Calculated properties

According to HSE06, Re on Al's site in α-Al2O3 (R-3c) (charge +2, spin 1, about C1 symmetry, nucleus: O with 3 Al at 1.88 to 2.05 Å and 1 Re at 1.95 Å, 1.95 Å from the atom with the most spin) has a local p-channel spin population (PAW-sphere projection) of 0.075 electrons.
At the ωB97X-D3(BJ) level, gaseous CH3GeH2SiH(CH3)CH3 shows a dipole moment of 1.37 D.
According to r2SCAN, an O atom (bonded to 2 In and 2 Zn; 3.31 Å from the defect) at an O vacancy (charge 0; the missing O was bonded to 2 In and 2 Zn; nearest metals In at 1.6 Å, Zn at 1.9 Å, In at 2.2 Å, Zn at 2.7 Å and In at 3.8 Å) in non-crystalline In-Zn oxide of metal composition In:Zn = 5:1 (remark: not checked against measurements; a learned potential made the glass; it may ionize in a larger cell; with the core hole its sign may differ) has an initial-state contribution to the O 1s binding energy shift from the average over O atoms in the defect-free film of 0.04 eV and an O 1s binding energy shift in the initial-state approximation, relative to the same atom without the defect of 0.08 eV.
According to r²SCAN with half a core hole, an O atom (neighbours Ga at 1.85 Å (which has 4 O), Ga at 1.87 Å (4 O), Ga at 2.03 Å (4 O); 2.97 Å from the defect) at an O vacancy (charge +2; the missing O was bonded to 3 Ga and 1 Zn; nearest metals Ga at 1.9 Å, Zn at 2.4 Å, Ga at 2.4 Å, Ga at 2.5 Å and Ga at 3.2 Å) in non-crystalline Ga-Zn oxide of metal composition Ga:Zn = 5:1 (1 eV broadening, energy scale calibrated to ZnO's measured peak) (remark: such values missed their lab check; a learned potential made the glass) has a rising-edge energy at 0.25 Mb in the O K-edge absorption spectrum of 532.13 eV, a center of mass of the O K-edge XAS spectrum between 528 and 548 eV of 539.40 eV, an energy position of peak 1 of 5 in the O K-edge X-ray absorption near-edge structure of 533.5 eV, an O K-edge absorption peak energy (2nd of 5 peaks) of 535.2 eV, an O K-edge absorption peak energy (3rd of 5 peaks) of 537.3 eV and a location of the 4th of 5 maxima in the O K-edge absorption cross-section of 542.9 eV.
At the PBEsol level, interstitial K in cubic gallium arsenide (in the lowest form on its migration path) (remark: the same calculation in r2SCAN missed its lab check) shows an elastic dipole P at charge +1, Fermi level at the valence band maximum, with Pij = P δij (positive for expansion of the host) of 12.9 eV.
At the r²SCAN+rVV10 level, a zero-bias MIM junction of FE ZrO2(001) (Pca2_1) with W(110) on both sides (8 cation planes thick, bcc W strained to fit the film, abrupt single-domain model, polarization counted from cubic fluorite, polarized from bottom to top, with one O moved from the film's outermost layer into the electrode at the bottom interface, one per 80 Å², neutral cell, planes counted from the interface that the polarization points away from) (remark: not checked against measurements) shows a mean net Bader charge on the cations of cation layer 7 of 2.67 e and a mean net Bader charge on the cations of cation layer 8 of 2.29 e.
According to optB88-vdW//rev-vdW-DF2, the bond-breaking step that turns adsorbed CH3CH(CH3)NCCH3 into adsorbed CH3CH(CH2)NCCH3 plus hydrogen adatom on Co/Si-terminated CoSi2(110) (remark: the same calculation in rev-vdW-DF2 missed its lab check) has an Ea from the adsorbed reactant of 0.96 eV.
At the HSE06 level, Na at the Al position in Al7GaN8 (Cm) (an ordered alloy, on the 2a site with 4 N neighbours at a mean 1.90 Å) (remark: a lower state may be missing; a further charge may be stable) shows a q_min (lowest stable charge state) of -2 e.
At the PBEsol ΔSCF on r²SCAN+rVV10 geometries level, an I atom (bonded to Ti) of intact adsorbed TiI4 on p(2×2) asymmetric-dimer reconstruction of clean Si(100) (coverage 0.85 per nm²) (remark: its lab check passed, but had no case like this; at best metastable, as a reacted form is lower; a charge-transfer final state, so the main line may lie higher) shows a BE(I 3d5/2) relative to E_vac of the surface prior to adsorption (single-line experimental calibration) of 624.24 eV.
According to optB88-vdW//rev-vdW-DF2, TaBr adsorbed on the Al-terminated Al3Ta(110) surface precovered with 6.5 Al atoms/nm² (1.4 nm² cell) (remark: the same calculation in rev-vdW-DF2 missed its lab check on clean surfaces) has a formation energy with Ta(s), HBr(g) and H2(g) as reference states of -0.90 eV and an E_ads − E_ads(clean surface), positive if weaker of -0.53 eV.
At the HSE06 level, H interstitial adjacent to the In-terminated InP(001)/HfO2 interface (6.2 Å into the InP from interface 2, the lower cation-terminated (001) face of InP against HfO2, bonded to 1 P at charge +1, bonded to 1 In at charge -1, Fermi level at the VBM of InP, against H2 molecules) (remark: one site in one model; its depth differs with its charge; not checked against measurements) shows a defect formation energy E_f for q = +1 of 0.01 eV and a defect formation energy E_f for q = -1 of 2.62 eV.
According to RPBE on r²SCAN geometries, Cr diffusion by exchange with a vacancy in zirconium diboride (P6/mmm) (on Zr's site, paired with a vacancy of Zr) (remark: not checked against measurements; may not be converged with the cell's size) has a solute–vacancy binding enthalpy at 0 K (positive when the pair is bound) of 0.29 eV.